Computed values

compound & symmetry & case & method & specific surface energy [J m-2] \\
\hline
ZnRb$_2$AsH(100) slab & P2$_1$/m, No. 11 & 13.4 Å film & r²SCAN & 0.13 \\